Simulation summary

Task: estimate the r2SCAN result for a Zn atom (bonded to 4 O; 3.95 Å from the defect) at an O vacancy holding one H (charge +1; as H on metal; the missing O was bonded to 1 Ga and 2 Zn; nearest metals Ga at 1.8 Å, Zn at 1.9 Å, Zn at 2.6 Å, Zn at 3.4 Å and Ga at 3.4 Å) in amorphous Ga-Zn oxide (Ga:Zn = 1:2) (remark: such values missed their lab check; a learned potential made the glass).
Answer: nuclear quadrupole coupling constant C_Q of ⁶⁷Zn 15.5 MHz and asymmetry parameter of the nuclear quadrupole interaction 0.38

Task: estimate the HSE06 on r2SCAN geometries result for a Zn atom (bonded to 4 O; 3.87 Å from the defect) at an O vacancy holding two H (charge +2; as one H on metal and a hydroxyl; the missing O was bonded to 3 In and 1 Zn; nearest metals Zn at 1.9 Å, In at 2.1 Å, In at 2.2 Å, Ga at 3.7 Å and In at 3.8 Å) in non-crystalline In–Ga–Zn oxide with [In]:[Ga]:[Zn] = 2:1:2 (remark: such values missed their lab check; a learned potential made the glass; the sign means little, as η is near 1).
Answer: nuclear quadrupole coupling constant C_Q of ⁶⁷Zn -21.8 MHz

Q: What does r2SCAN give for a Zn atom (bonded to 5 O at 1.98 to 2.12 Å) in amorphous In-Zn oxide (In:Zn = 2:1) (defect-free, quenched sample 5) (remark: such values missed their lab check; a learned potential made the glass)?
A: The nuclear quadrupole coupling constant C_Q of ⁶⁷Zn is 8.1 MHz and the asymmetry parameter of the nuclear quadrupole interaction is 0.25.

Q: What does r2SCAN give for a Zn atom (bonded to 4 O at 1.95 to 2.09 Å) in amorphous Ga-Zn-O with Ga:Zn = 2:1 (defect-free, quenched sample 5) (remark: such values missed their lab check; a learned potential made the glass)?
A: The nuclear quadrupole coupling constant C_Q of ⁶⁷Zn is 21.8 MHz and the asymmetry parameter of the nuclear quadrupole interaction is 0.26.

Q: What does LAK on r2SCAN geometries give for a Zn atom (neighbours O at 1.96, 2.01 and 2.03 Å; H at 1.68 Å; nearest metal In at 3.09 Å; 1.68 Å from the defect) at an O vacancy holding one H (charge -1; as H on metal; the missing O was bonded to 2 In and 2 Zn; nearest metals Zn at 1.9 Å, In at 2.2 Å, In at 2.3 Å, Zn at 2.3 Å and Zn at 3.0 Å) in non-crystalline In–Ga–Zn oxide with [In]:[Ga]:[Zn] = 3:1:1 (remark: such values missed their lab check; a learned potential made the glass; it may ionize in a larger cell; metals trap two of the electrons, and in HSE06 such forms are almost never as stable as charge +1; the sign means little, as η is near 1)?
A: The nuclear quadrupole coupling constant C_Q of ⁶⁷Zn is -17.7 MHz and the asymmetry parameter of the nuclear quadrupole interaction is 0.97.

Task: estimate the r2SCAN result for a Zn atom (bonded to 4 O; 3.18 Å from the defect) at an O vacancy holding one H (charge -1; as H on metal; the missing O was bonded to 4 Zn; nearest metals Zn at 1.7 Å, Zn at 1.7 Å, Zn at 1.9 Å, Zn at 2.3 Å and Zn at 3.2 Å) in amorphous In-Zn-O with In:Zn = 1:2 (remark: such values missed their lab check; a learned potential made the glass; it may ionize in a larger cell; metals trap two of the electrons, and in HSE06 such forms are almost never as stable as charge +1).
Answer: nuclear quadrupole coupling constant C_Q of ⁶⁷Zn -21.1 MHz and asymmetry parameter of the nuclear quadrupole interaction 0.12

Q: What does HSE06 on r2SCAN geometries give for a Zn atom (bonded to 5 O at 2.02 to 2.33 Å) in amorphous In-Ga-Zn oxide (In:Ga:Zn = 2:3:1) (defect-free, quenched sample 6) (remark: such values missed their lab check; a learned potential made the glass)?
A: The nuclear quadrupole coupling constant C_Q of ⁶⁷Zn is 15.4 MHz.

Task: estimate the r2SCAN result for a Zn atom (bonded to 4 O; 2.48 Å from the defect) at interstitial H (charge +1; as a hydroxyl; nearest metals Zn at 2.3 Å, Zn at 2.5 Å, In at 2.8 Å, In at 2.8 Å and In at 3.0 Å) in amorphous In-Zn-O with In:Zn = 1:3 (remark: such values missed their lab check; a learned potential made the glass; includes a lasting rearrangement of the glass).
Answer: nuclear quadrupole coupling constant C_Q of ⁶⁷Zn -20.1 MHz and asymmetry parameter of the nuclear quadrupole interaction 0.75

Q: What does HSE06 on r2SCAN geometries give for a Zn atom (bonded to 4 O; 2.51 Å from the defect) at interstitial H (charge -1; as a hydroxyl; nearest metals Zn at 2.5 Å, Zn at 2.5 Å, Zn at 2.6 Å, Zn at 2.7 Å and In at 2.9 Å) in amorphous In-Zn oxide (In:Zn = 1:5) (remark: such values missed their lab check; a learned potential made the glass; it may ionize in a larger cell; metals trap two of the electrons, and in HSE06 such forms are almost never as stable as charge +1; includes a lasting rearrangement of the glass)?
A: The nuclear quadrupole coupling constant C_Q of ⁶⁷Zn is 21.0 MHz.

Q: What does HSE06 on r2SCAN geometries give for a Zn atom (bonded to 5 O; 3.46 Å from the defect) at an O vacancy holding one H (charge -1; as H on metal; the missing O was bonded to 2 Ga and 1 Zn; nearest metals Zn at 1.7 Å, Ga at 1.7 Å, Ga at 2.1 Å, Zn at 3.4 Å and Ga at 3.5 Å) in amorphous Ga-Zn-O with Ga:Zn = 1:1 (remark: such values missed their lab check; a learned potential made the glass; metals trap two of the electrons)?
A: The nuclear quadrupole coupling constant C_Q of ⁶⁷Zn is 19.0 MHz.

Q: What does r2SCAN give for a Zn atom (bonded to 4 O; 3.13 Å from the defect) at an O vacancy (charge +2; the missing O was bonded to 1 Ga and 2 Zn; nearest metals Zn at 1.8 Å, Zn at 1.8 Å, Ga at 2.9 Å, Zn at 3.1 Å and Zn at 3.5 Å) in amorphous Ga-Zn-O with Ga:Zn = 1:5 (remark: such values missed their lab check; a learned potential made the glass)?
A: The nuclear quadrupole coupling constant C_Q of ⁶⁷Zn is -19.0 MHz and the asymmetry parameter of the nuclear quadrupole interaction is 0.61.

Task: estimate the r2SCAN result for a Zn atom (bonded to 4 O at 1.94 to 2.08 Å) (the lower in coupling of 2 such) in non-crystalline In–Ga–Zn oxide with [In]:[Ga]:[Zn] = 1:2:1 (defect-free, quenched sample 7) (remark: such values missed their lab check; a learned potential made the glass).
Answer: nuclear quadrupole coupling constant C_Q of ⁶⁷Zn 14.9 MHz and asymmetry parameter of the nuclear quadrupole interaction 0.41

Task: estimate the HSE06 on r2SCAN geometries result for a Zn atom (bonded to 4 O at 1.93 to 2.00 Å) in amorphous In-Zn-O with In:Zn = 1:1 (defect-free, quenched sample 6) (remark: such values missed their lab check; a learned potential made the glass).
Answer: nuclear quadrupole coupling constant C_Q of ⁶⁷Zn 21.1 MHz

Q: What does HSE06 on r2SCAN geometries give for a Zn atom (bonded to 4 O; to 5 O without the defect; 2.73 Å from the defect) at interstitial H (charge +1; as a hydroxyl; nearest metals Ga at 2.4 Å, In at 2.6 Å, Zn at 2.7 Å, Ga at 2.9 Å and Zn at 3.4 Å) in underdense amorphous InGaZnO4 of density 5.24 g/cm³ (remark: such values missed their lab check; a learned potential made the glass)?
A: The nuclear quadrupole coupling constant C_Q of ⁶⁷Zn is 14.9 MHz.

Q: What does r2SCAN give for a Zn atom (bonded to 3 O and 1 H; to 4 O without the defect; 1.74 Å from the defect) at an O vacancy holding one H (charge +1; as H on metal; the missing O was bonded to 1 In, 1 Ga and 1 Zn; nearest metals Ga at 1.7 Å, Zn at 1.8 Å, In at 2.3 Å, Zn at 3.4 Å and In at 3.5 Å) in non-crystalline In–Ga–Zn oxide with [In]:[Ga]:[Zn] = 5:1:3 (remark: such values missed their lab check; a learned potential made the glass; the sign means little, as η is near 1)?
A: The nuclear quadrupole coupling constant C_Q of ⁶⁷Zn is -20.3 MHz and the asymmetry parameter of the nuclear quadrupole interaction is 0.93.

Q: What does HSE06 on r2SCAN geometries give for a Zn atom (bonded to 4 O; 3.24 Å from the defect) at an O vacancy (charge +2; the missing O was bonded to 2 In and 2 Zn; nearest metals Zn at 2.1 Å, In at 2.2 Å, In at 2.3 Å, Zn at 2.4 Å and Zn at 3.2 Å) in non-crystalline In–Ga–Zn oxide with [In]:[Ga]:[Zn] = 5:1:6 (remark: such values missed their lab check; a learned potential made the glass)?
A: The nuclear quadrupole coupling constant C_Q of ⁶⁷Zn is 18.7 MHz.